We ran RPBE//rev-vdW-DF2 on the reaction IrF2* → IrF* + F* on Ir(211) (remark: no saddle was found on the path; the top lies below the separated reactants or products) and found that its maximum energy along the proposed reaction path, relative to the adsorbed reactant is -0.05 eV.
When CH₃CH(ads) → CH₃C(ads) + H(ads) on TiSi(210) (Si termination, b < c < a setting) is calculated with optB88-vdW//rev-vdW-DF2 (remark: the same calculation in rev-vdW-DF2 missed its lab check), the transition-state energy relative to the adsorbed reactant is 0.96 eV.
We ran PBE0-D3(BJ) on the gas-phase reaction GeH3(iBu) → GeH3 + iBu and found that its length of the Ge-C bond to the dissociating ligand before dissociation is 1.955 Å, its Wiberg-Mayer bond order to the leaving group (total) is 0.94, its relaxed force constant of the cleaved bond, before cleavage is 251 N/m, its QTAIM charge of the leaving ligand in the reactant is -0.33 e and its vertical electronic dissociation energy (unrelaxed fragments) is 356 kJ/mol.
We ran HSE06 hybrid DFT on a Li-for-Hf substitution in monoclinic hafnia (net spin 0 μB at charge -1 and 1 μB at charge -2, in a metastable form at charge -2) (remark: one charge is never the lowest (negative U); from an extrapolated curve; such values missed their lab check) and found that its Franck–Condon energy EFC in final charge state -1, from the ground-state geometry of initial charge state -2 is 2.91 eV.
When h-BN-like ZnO with 33.3% Mg substitution on the cation sublattice, layers constrained to be planar (clamped to the wurtzite phase's (0001) plane at +2% biaxial strain, one quasi-random Zn32Mg16O48 cell) is calculated with DFT (PBEsol) (remark: not checked against measurements), the a-axis lattice constant is 3.310 Å and the c-axis length is 4.590 Å.
When hafnium monosilicide (Pnma) (0.2 at.% excess Si) is calculated with PBEsol + transition-state theory with r2SCAN vibrations (remark: the same calculation in r2SCAN missed its lab check on diffusion in compounds; a lower path may exist), the activation energy for net-transport (non-tracer) diffusion of Si along the c axis at 300 °C is 3.86 eV, the log10 of the mass-transport (non-tracer) diffusion coefficient of Si along the c axis in cm²/s at 100 °C is -57.8, the log10 of the mass-transport (non-tracer) diffusion coefficient of Si along the c axis in cm²/s at 300 °C is -39.6 and the log10 of the mass-transport (non-tracer) diffusion coefficient of Si along the c axis in cm²/s at 400 °C is -34.5.
When Pd_2 cluster on α-cristobalite SiO₂(101) with 4.9 single silanols per nm² (lowest form found, unreacted with the surface) is calculated with r2SCAN+rVV10 (remark: this method missed its lab check; this method wrongly makes the bulk metal magnetic), the E_form per atom (vs. bulk metal) is 2.72 eV.
When an O atom (neighbours Ga at 1.88 Å (which has 4 O), Ga at 1.92 Å (3 O), Ga at 1.96 Å (5 O); 2.39 Å from the defect) at an O vacancy (charge +1; the missing O was bonded to 1 In and 2 Ga; nearest metals Ga at 1.5 Å, Ga at 2.5 Å, In at 2.6 Å, In at 3.4 Å and Ga at 3.6 Å) in amorphous In-Ga oxide (In:Ga = 1:5) is calculated with LAK on r2SCAN geometries (remark: a learned potential made the glass; this form is never the stable one in HSE06), the s-orbital spin population in the atom's PAW sphere is 0.009 electrons and the p contribution to the atom's net spin in its projector augmented-wave (PAW) sphere is 0.054 electrons.
When an isolated slab with 8 metal-atom layers built from bulk ferroelectric Pca21 ZrO₂ in the (101) orientation (polar axis c, with 1 × (OH⁻ added on the positive face and H⁺ added on the negative face) per 37 Å² cell) is calculated with r2SCAN+rVV10 (remark: not checked against measurements), the interlayer separation Δz between cation planes 7 and 8 (plane 1 at the positive polar surface) is 1.639 Å.
We ran LAK ΔSCF on r2SCAN geometries on an O atom (neighbours Ga at 1.85 Å (which has 4 O), In at 2.02 Å (5 O), In at 2.13 Å (5 O)) in a-InGaZnO₄ (cooling rate 3 K/ps) (defect-free, quenched sample 8) (remark: not checked against measurements; a learned potential made the glass) and found that its EB(O 1s) − ⟨EB(O 1s, defect-free film)⟩ is 0.35 eV.
When one Zn atom on a substrate-free 1H-TaS₂ single layer with an isolated S vacancy in the upper atomic plane of S is calculated with RPBE on rev-vdW-DF2 geometries (remark: the same calculation in r2SCAN+rVV10 missed its lab check), the E_bind at the most favourable binding site, free-atom reference, positive when bound is 0.60 eV, the energy at the penetration transition state, referenced to the free atom is 3.10 eV, the energy change from an adatom on the pristine sheet to the most stable site is -0.35 eV and the energy at the through-sheet saddle point with respect to an adatom on the defect-free sheet is 3.36 eV.
We ran LAK on TaPt₂ (Cmcm) (r2SCAN structure, axes c < b < a) and found that its areal ballistic conductance for transport normal to the (111) plane is 0.468 ×10¹⁵ S/m².
When the RhClF₅···Al(CH₃)₂F product complex formed by gas-phase ligand exchange between RhF₆ and Al(CH₃)₂Cl (quartet) is calculated with ωB97X-D3(BJ), the S − ΣS(free reactants) at 298 K, 1 bar is -138.6 J/(mol K), the d(F–Al) of the shorter extra bond linking the two reactants is 1.82 Å, the F-Al Mayer bond index for the shorter of the additional bonds between the reactant fragments is 0.58, the F···Al separation in the longer of the additional bonds joining the reactants is 1.89 Å, the F-Al Mayer bond index for the longer of the additional bonds between the reactant fragments is 0.48 and the Hirshfeld partial charge summed over the first reactant's atoms is -0.45 e.
When SiH₃N(CH₃)₂ adsorbed on the Si-precovered (2.6 nm⁻²), Ni/Si-terminated (111) surface of NiSi (1.16 nm² cell) is calculated with optB88-vdW//rev-vdW-DF2 (remark: the same calculation in rev-vdW-DF2 missed its lab check on clean surfaces), the chemisorption or physisorption energy (negative if bound) is -0.94 eV.
We ran r2SCAN+rVV10//rev-vdW-DF2 on the bond-breaking step that turns adsorbed AlHCl into adsorbed AlH plus chlorine adatom on Al/Co-terminated CoAl(110) (remark: the same calculation in rev-vdW-DF2 missed its lab check; the slab's lower magnetic state isn't used) and found that its transition-state energy relative to the adsorbed reactant is 1.11 eV.
We ran r2SCAN meta-GGA on S at the Σ7(321)[1̄11] symmetric tilt GB in fcc Cu (1.05 solute atoms per nm²) (remark: this method missed its lab check) and found that its minimum segregation energy over all sites, relative to the most stable bulk Cu site (negative if bound) is -1.09 eV.
We ran r2SCAN ΔSCF on r2SCAN+rVV10 geometries on a C atom (bonded to 2 H, C and Ru; one of 2 alike) of intact adsorbed tricarbonyl(2,3-dimethylbutadiene)ruthenium on pristine ruthenium (0001) substrate (coverage 0.99 per nm²) (remark: not checked against measurements; at best metastable, as a reacted form is lower; a charge-transfer final state, so the main line may lie higher) and found that its core-level C 1s binding-energy shift (relative to C bonded to 2 H, C and Ru in gaseous Ru(dmbd)(CO)3, after adding the adsorbate-free surface's work function) is -1.10 eV and its final-state (screening) part of the C 1s shift (relative to C bonded to 2 H, C and Ru in gaseous Ru(dmbd)(CO)3, after adding the adsorbate-free surface's work function) is -1.97 eV.
When Y₂Ni₂Ga (Immm) (r2SCAN structure, axes a < b < c) is calculated with PBEsol + Boltzmann transport with a constant mean free path (remark: the same calculation in r2SCAN missed its lab check; so anisotropic that a polycrystal's value can lie far from the mean), the Hall carrier density at 295 K from the absolute value of the average Hall coefficient is 2.30 ×10²² cm⁻³ and the Hall mobility at 295 K divided by the mean free path in nm is 1.90 cm²/(V s).
When an O atom (neighbours Zn at 2.00 Å (which has 4 O), In at 2.04 Å (4 O), Zn at 2.05 Å (4 O)) in amorphous oxide with a metal composition of In:Ga:Zn = 5:1:6 (defect-free, quenched sample 4, 1 eV broadening, energy scale calibrated to ZnO's measured peak) is calculated with LAK with a full core hole on r2SCAN geometries (remark: not checked against measurements; a learned potential made the glass), the O K-edge XAS peak cross-section (1st of 2 peaks) is 1.03 Mb and the peak absorption cross section at the oxygen K edge (2nd peak out of 2) is 0.44 Mb.
When a Ti-for-Si substitution next to an interstitial H atom in beta-silicon nitride (P6₃/m) (charge -2, Cs symmetry, local vibrational mode: the 3rd highest of 7) is calculated with r2SCAN meta-GGA, the harmonic ¹⁴N → ¹⁵N isotope shift for an N atom 2.12 Å from the defect H atom is -1.3 cm^-1.
We ran ωB97M-V//ωB97X-D3(BJ) on the gas-phase dissociation CoH(CO)2 → CoH(CO) + CO (remark: not checked against measurements) and found that its energy required to break the bond at T = 0 K is 0.77 eV.
We ran r2SCAN+rVV10 on an isolated slab with 6 metal-atom layers built from bulk ferroelectric Pca21 Hf₀.₅Zr₀.₅O₂ in the (001) orientation (polar axis c, Hf and Zr in alternate planes, with 2 × (OH⁻ added on the positive face and H⁺ added on the negative face) per 26 Å² cell, faces named by its polarization as cut) (remark: not checked against measurements; the film left that phase as it relaxed, and what it became depends on the search; sensitive to the arrangement of H) and found that its vacuum level (VL) offset of the +P face with respect to the −P face is 0.00 eV.
We ran scalar-relativistic LDA on the In + In system (two neutral atoms in free space) (lowest electronic state found, relative to the separate atoms) (remark: not checked against measurements) and found that its two-body interaction energy at 0.35 Å separation is 9036.3 eV, its two-body interaction energy at 0.4 Å separation is 6255.9 eV, its two-body interaction energy at 0.45 Å separation is 4536.4 eV, its two-body interaction energy at 0.5 Å separation is 3380.3 eV, its two-body interaction energy at 0.6 Å separation is 1920.5 eV and its two-body interaction energy at 0.7 Å separation is 1104.4 eV.
When neutral loss of H₂O on electron ionization of gaseous InCl₂(OH₂) (products: InCl₂⁺ + H₂O + 2 e⁻) is calculated with B2GP-PLYP-D3(BJ)//ωB97X-D3(BJ) (remark: not checked against measurements), the thermodynamic threshold energy at 0 K is 8.72 eV.